Co$_{2}$NiRu$_{2}$ (I4mm) | PBEsol | DOS within ~0.2 eV of E$_{F}$: 1.445 states/eV per atom | near-E$_{F}$ spin polarization: -0.50 % | modulus of rigidity (Hill average): 151.9 GPa | Hill-averaged Young's modulus: 379.8 GPa | elastic constant C$_{11}$: 457.7 GPa | elastic constant C$_{12}$: 105.6 GPa
Sc2TeSe (P4/mmm) | LDA | DOS within ~0.2 eV of E$_{F}$: 0.640 states/eV per atom | average v$_{F}$: 5.835 10⁵ m/s | modulus of rigidity (Hill average): 38.49 GPa | Hill-averaged Young's modulus: 100.4 GPa | elastic constant C$_{11}$: 136.9 GPa | elastic constant C$_{12}$: 97.71 GPa
Cd$_{3}$Se$_{2}$SnTe$_{2}$ (R3m), fixed Pb$_{3}$SnSe$_{2}$Te$_{2}$ cell | vdW-DF-cx | DOS within ~0.2 eV of E$_{F}$: 0.040 states/eV per atom
VReSe2Te2 (P-6m2) | r2SCAN | DOS within ~0.2 eV of E$_{F}$: 0.408 states/eV per atom | near-E$_{F}$ spin polarization: 15.98 % | highest spin magnetic moment among all atomic sites: 1.064 μ_B